Calculated properties

gaseous Mo(CO)(CNMe) (name: carbonyl(methyl isocyanide)molybdenum) was studied in ωB97M-V//ωB97X-D3(BJ) (remark: a ground state's spin is unsure), where its cation relaxation energy (E_relaxed − E_neutral geometry) equals -0.96 eV.
Within ωB97M-V//ωB97X-D3(BJ), gaseous [NbF5]2 (name: niobium pentafluoride dimer) is found to have a cation relaxation energy (E_relaxed − E_neutral geometry) of -2.08 eV and an anion relaxation energy (E_relaxed − E_neutral geometry) of -0.92 eV.
Within ωB97M-V//ωB97X-D3(BJ), gaseous BH3(NMe3) (name: trihydrido(trimethylamine)boron) is found to have a cation relaxation energy (E_relaxed − E_neutral geometry) of -1.45 eV.
gaseous AlH2Et (name: ethyldihydridoaluminium) was studied in ωB97M-V//ωB97X-D3(BJ), where its cation relaxation energy (E_relaxed − E_neutral geometry) equals -0.92 eV.